DFT results

We ran r2SCAN with HSE06 band edges on Sb on the Al site in ordered AlSb0.125As0.875 (F-43m) (Wyckoff position 16e (0.62, 0.62, 0.62), at the chemical potential limit most favorable to the defect) (remark: further charges may be stable) and found that its charge-state +2 formation energy (E_F at the VB maximum) is 0.67 eV, its charge-state +1 formation energy (E_F at the VB maximum) is 1.18 eV and its charge-state 0 formation energy (E_F at the VB maximum) is 2.20 eV.
When the Se-vacancy pair (Se_S–V_Mo) in molybdenite (MoS2) (P6_3/mmc) is calculated with DFT-HSE06 (remark: Se_S–v_Mo(-3) may not be converged; v_Mo(-3) may not be converged), the pairing energy for Fermi level at the conduction band minimum (energy cost of separating the pair) is 0.15 eV.
We ran r2SCAN with HSE06 band edges on a substitutional Se impurity at the Br site in TbBi2O4Br (P4/mmm) (remark: further charges may be stable) and found that its zero-phonon energy for electron capture at a centre of charge 0 is 1.19 eV, its reorganization energy for electron capture by the q = 0 defect is 0.40 eV, its average phonon energy for electron capture in charge state 0 is 36 meV, its Huang–Rhys factor S (lower bound, electron capture, q = 0) is 11.3, its classical CC-diagram barrier to nonradiative electron trapping by a defect of charge 0 is 0.38 eV and its PL band maximum ħω_max for radiative capture of a CBM electron in charge state 0 is 0.79 eV.
When the (100) surface of Zr2Se (Pnnm) (ending in Se over Zr) is calculated with DFT-r2SCAN, the surface formation energy is 1.17 J/m2.
When a Rb vacancy in RbDyS2 (R-3m) is calculated with r2SCAN+rVV10 with HSE06 band edges (remark: 4f levels left out), the ε(+1/0) − E_v is 0.31 eV, the E_c − ε(+1/0) is 2.88 eV, the ε(0/-1) − E_v is 0.36 eV and the E_c − ε(0/-1) is 2.83 eV.
When the (212) face of meyerhofferite (CaB3O3(OH)5·H2O) (top layer H, then OH (out of BO3H3), CaOH2 (out of CaBO3H2), a half layer of O, H, a half layer of O, BO2 (out of CaBO3H2), BO, BO3H3, 2 H, BO2H2 (out of BO3H3), BO, CaBO3H2, 2 O and H) is calculated with r2SCAN+rVV10, the surface relaxation Δz of the outer H atoms (relative to the slab center, outward positive) is 0.07 angstrom.
We ran DFT-r2SCAN on the Ba-vacancy pair (Ba_Hf–V_O) in baddeleyite-type HfO2 and found that its pairing energy for (Ba_Hf–V_O)^{0} from Ba_Hf^{-2} + V_O^{+2} (energy cost of separating the pair) is 3.03 eV, its pairing energy for (Ba_Hf–V_O)^{-1} from Ba_Hf^{-2} + V_O^{+1} (energy cost of separating the pair) is 1.98 eV, its pairing energy for (Ba_Hf–V_O)^{-2} from Ba_Hf^{-2} + V_O^{0} (energy cost of separating the pair) is 0.85 eV and its pairing energy for (Ba_Hf–V_O)^{-3} from Ba_Hf^{-2} + V_O^{-1} (energy cost of separating the pair) is 0.61 eV.
We ran DFT-HSE06 on a substitutional Sb impurity at the Se site in ZrSe3 (P2_1/m) (site multiplicity 2, Wyckoff letter e, coordinates 0.61 0.25 0.83) and found that its ε(+3/+2) − E_v is 0.06 eV, its E_c − ε(+3/+2) is 0.98 eV, its ε(+2/+1) − E_v is 0.14 eV, its E_c − ε(+2/+1) is 0.90 eV, its ε(+1/0) − E_v is 0.38 eV and its E_c − ε(+1/0) is 0.66 eV.
We ran r2SCAN with HSE06 band edges on a substitutional Al impurity at the Hf site in HfOS (P2_13) (growth conditions most conducive to defect formation) (remark: further charges may be stable) and found that its defect formation energy E^f for a mid-gap Fermi level is 1.80 eV.
When a (010)-oriented BaMg2Ti2O7 surface (Imm2) (top layer TiO2, then BaO, from the bulk band edges) is calculated with DFT-r2SCAN, the electron affinity is 3.73 eV.
When Ba6RhAu (C2/m) is calculated with r2SCAN+rVV10, the calculated bandgap in the monolayer limit is 0.00 eV.
We ran r2SCAN+rVV10 with HSE06 band edges on a substitutional F impurity at the Te site in ZrGeTe4 (Cmc2_1) (4a site, fractional coordinates 0, 0.22, 0.42, growth limit where the defect forms most readily) (remark: further charges may be stable) and found that its charge-state +1 formation energy (E_F at the VB maximum) is 1.04 eV and its charge-state 0 formation energy (E_F at the VB maximum) is 1.76 eV.
When Sn on Bi's site in DyBi2O4I (P4/mmm) is calculated with r2SCAN with HSE06 band edges, the number of unpaired spins in charge state +1 is 0.00, the number of unpaired spins in charge state 0 is 1 and the number of unpaired spins in charge state -1 is 0.00.
When a substitutional N impurity at the O site in β-Ga2O3 (C2/m) is calculated with DFT-HSE06 (remark: shallow levels aren't counted), the highest thermodynamically stable charge state is 4 e and the lowest stable net charge is -1 e.
When the Li interstitial in α-Sr3(PO4)2 (growth conditions most conducive to defect formation) is calculated with r2SCAN with HSE06 band edges (remark: further charges may be stable), the defect formation energy E^f for a mid-gap Fermi level is 1.27 eV.
When Sn on the S site in BaSnS3 (Pnma) (4c (0.47, 0.25, 0.1)) is calculated with DD-RSH-CAM (remark: further charges may be stable), the ε(+4/+2) − E_v is 0.85 eV, the E_c − ε(+4/+2) is 1.18 eV, the ε(+2/0) − E_v is 1.33 eV, the E_c − ε(+2/0) is 0.70 eV, the ε(0/-1) − E_v is 1.83 eV and the E_c − ε(0/-1) is 0.20 eV.
When the F-F pair (F_O–F_O) in theta-Al2O3 is calculated with DFT-HSE06, the pairing energy for Fermi level at the valence band maximum (energy cost of separating the pair) is -0.39 eV, the pairing energy for Fermi level in the middle of the gap (energy cost of separating the pair) is -0.39 eV, the pairing energy for Fermi level at the conduction band minimum (energy cost of separating the pair) is 0.72 eV and the pairing energy for neutral pair from neutral constituents (energy cost of separating the pair) is 1.67 eV.
When a dilute As solute in Cu3Al (Pmmn) is calculated with DFT-r2SCAN (remark: it replaces Al), the dissolution enthalpy under solute-saturated conditions is 1.01 eV and the relaxation volume ΔV_rel is 3.1 Å³ per solute atom.
When a (001)-oriented Ba2Cd2Sb3 surface (C2/m) (top layer Ba, then Sb, from the bulk band edges) is calculated with DFT-HSE06, the electron affinity is 2.77 eV.
When O vacancy in La3NbO4Se2F2 (Pnma) (site 4c at 0.28 0.25 0.4) is calculated with r2SCAN with HSE06 band edges (remark: further charges may be stable; By its imaginary polar vibration the perfect crystal would distort at 0 K, and these numbers are for the undistorted form), the number of unpaired spins in charge state +2 is 0.00, the number of unpaired spins in charge state +1 is 1 and the number of unpaired spins in charge state 0 is 0.00.
When Te on Sb's site in K2AgSb (Cmcm) is calculated with DFT-HSE06, the ε(+1/0) − E_v is 1.64 eV and the E_c − ε(+1/0) is 0.05 eV.
When a (010)-oriented Mn2HfWO8 surface (Cmmm) (top layer 2 O, then Mn2HfWO4, from the bulk band edges) is calculated with r2SCAN+U, the electron affinity is 5.60 eV.
We ran DFT-r2SCAN on a random mixed crystal of Mg0.733Ca0.267CN2 (R-3m) and found that its cell volume per atom is 11.7 Å³/atom.
When a substitutional Sn impurity at the Bi site in La4Bi2S9 (Pnma) (4c (0.43, 0.25, 0.44)) is calculated with r2SCAN+rVV10 with HSE06 band edges, the zero-phonon energy for electron capture at a centre of charge 0 is 0.91 eV, the reorganization energy for electron capture by the q = 0 defect is 0.33 eV, the average phonon energy for electron capture in charge state 0 is 30 meV, the Huang–Rhys factor S (lower bound, electron capture, q = 0) is 11.1, the classical CC-diagram barrier to nonradiative electron trapping by a defect of charge 0 is 0.26 eV and the PL band maximum ħω_max for radiative capture of a CBM electron in charge state 0 is 0.58 eV.